Computed values

compound	space group	system	theory	remark	result
monoclinic CrCu₂Na₂Te₄	C2/m	-	DFT-PBEsol	-	mean atomic volume 23.5 Å^3/atom
TaW3Se8	P-6m2	+2% uniaxial strain along [11-20]	r²SCAN+D3(BJ)	-	density of states within about 0.4 eV of the Fermi energy 0.197 states/eV per atom; energy difference ΔE with respect to the unstrained lattice 4.336 meV atom⁻¹; uniaxial normal stress (compression negative) 3.330 GPa
tetragonal Al₂Cu₄MgMn	P4/mmm	-	PET-OMat-S (machine-learned potential)	not the ground state	elastic stiffness c44 84.37 GPa; largest normal-mode wavenumber at the simulation cell's Brillouin-zone center 315.9 cm^-1; Hill-averaged Poisson ratio 0.320; longitudinal sound speed in the polycrystalline material 5.271 km s⁻¹; transverse wave speed cT in a polycrystalline solid 2.712 km s⁻¹; Debye temperature from elastic constants 379.4 K
monoclinic Hf₂Si₄TiZr	Pm	uniaxial [100] strain of -3%	DFT (r2SCAN)	-	density of states within about 0.2 eV of the Fermi energy 0.228 states/eV per atom; energy difference ΔE with respect to the unstrained lattice 13.97 meV atom⁻¹; uniaxial normal stress (compression negative) -9.024 GPa
monoclinic ClInSc₂Se₄	C2/m	-	hybrid DFT (HSE06)	-	calculated min. direct gap 1.634 eV
tetragonal CGe	P-4m2	-	DFT (r2SCAN)	-	mean atomic volume 12.5 Å^3/atom
tetragonal Co₂Fe₆MnNi	P4mm	0% unlike-species pairs, P4mm ordering	DFT-PBEsol	-	density of states within about 0.4 eV of the Fermi energy 1.074 states/eV per atom; electron spin polarization in an energy window around EF -17.73 %; maximum spin magnetic moment on a single atom 2.762 Bohr magnetons
rhombohedral Co₃FeSc₂	R-3m	-	DFT-PBEsol	-	unit-cell parameter a 4.874 Å; unit-cell edge length c 11.41 Å; density ρ 6.844 g cm⁻³; average nearest-neighbor distance 2.494 Å; minimum first-shell coordination distance d_min of Fe 2.366 Å; longest Fe–X distance (X = first-shell neighbor) 2.366 Å